DFT results

HfPtSe4 (space group C2/m), +1% biaxial strain in the (100) plane | vdW-DF-C09 | E(ε) − E(0) 1.390 meV per atom | average in-plane stress (tensile positive) 1.052 GPa
CuZnGaSb2 (space group Pmmm) | GGA-PBE | density 6.660 g/cc | mean distance to the closest neighbouring atom 2.727 Å | lattice constant a 3.080 Å | b 4.034 Å | lattice parameter c 8.871 Å | ⟨d_NN⟩ (Ga site, 4-fold coordination) 2.854 Å
Co₆AgNi (space group P6̄m2) | EAM (force field) | average volume per atom 12 Å^3/atom
L11 PtCu | GGA-PBE (remark: doubtful) | density of electronic states g(E) within roughly 0.2 eV on either side of the Fermi level 0.413 states/eV per atom
MgCr₂Nb₂O₉ (space group Cmc2₁) | PBE+U | heat of formation -2.7 eV per atom
ScTaO₄ (space group P4̄m2), 4.5 GPa | MACE-MPA-0 (machine-learned potential) | average volume per atom 10 Å^3/atom
HfTi2MoN4 (space group P3m1), at 1.5 GPa | PET-MAD-S 1.6 (machine-learned potential) | average volume per atom 10 Å^3/atom
SnPbS4 (space group I-4) | PET-OMAD-S (machine-learned potential) | heat of formation -0.1 eV per atom
TiGeO₄ (space group Pmmm), -2% [100] uniaxial strain | GLLB-SC | effective mass of electrons 0.57 m0
CoPtPdZn (space group Pmm2), -2% (100) biaxial strain | GGA-PBE | total DOS at the Fermi energy 0.905 states/eV per atom | mean Fermi velocity ⟨v_F⟩ 2.613 10⁵ m/s | spin polarization near E_F -71.34 % | maximum site-projected spin moment 1.957 μ_B | E(ε) − E(0) 10.69 meV per atom | average in-plane stress (tensile positive) -6.122 GPa
InAl₂PAs₂ (space group I4̄m2), 2 GPa | HSE06@PBE | calculated band-gap energy 2.0 eV
ordered GeSe₀.₇₅Te₀.₂₅ (space group Pm) | rev-vdW-DF2 | direction-averaged hole mass m_h (harmonic mean) 0.342 m0
BaSrRu2O6 (space group P4/mmm) | WC | net magnetic moment μ 0.4 μB per atom
MoS2, sheet, +0.8% biaxial strain in its plane | GGA-PBE (remark: without LO-TO splitting) | highest-frequency Γ mode without LO–TO splitting 458 cm-1
Al₄PN₃ (space group P4̄3m) | PBE+D3 | average volume per atom 13 Å^3/atom
BaPbZr₂O₆ (space group P4/mmm), -3% [110] uniaxial strain | PET-OMat-S (machine-learned potential) | average volume per atom 15 Å^3/atom